Y3SiC (Pm-3m) was studied in GGA-PBEsol, where its formation enthalpy equals -0.54 eV atom⁻¹.
ScGa4AlSb6 (P3m1) was studied in r2SCAN+D3(BJ)+SOC, where its formation enthalpy equals -0.25 eV atom⁻¹.
Within GGA-PBEsol, Ca3STe2 (I4/mmm) is found to have a formation enthalpy of -1.77 eV atom⁻¹.
Within SOGGA, CaMgZn2Al (I-4m2) is found to have a formation enthalpy of -0.17 eV atom⁻¹.
Within AM05, copper(I) perrhenate (I-4) (remark: doubtful: it includes the strain energy of another functional's geometry) is found to have a formation enthalpy of -1.27 eV atom⁻¹.
Within r2SCAN+SOC, HfTiAu (P4/nmm) is found to have a formation enthalpy of -0.44 eV atom⁻¹.
RePt8 (I4/mmm) was studied in r2SCAN+rVV10, where its formation enthalpy equals -0.05 eV atom⁻¹.
Within r²SCAN, Mo6RhAg (Pm-3) is found to have a formation enthalpy of 0.23 eV atom⁻¹.
Within DFT-LDA, Y3Ga (P4/mmm) is found to have a formation enthalpy of -0.31 eV atom⁻¹.
Pd9AlIn2 (Immm) was studied in r2SCAN+rVV10, where its formation enthalpy equals -0.55 eV atom⁻¹.
Within r2SCAN+D3(BJ), Sr6AgN (C2/m) is found to have a formation enthalpy of -0.27 eV atom⁻¹.
Within r2SCAN+rVV10, Mg3MoW2Rh6 (Cmmm) (remark: doubtful: it includes the strain energy of another functional's geometry) is found to have a formation enthalpy of -0.32 eV atom⁻¹.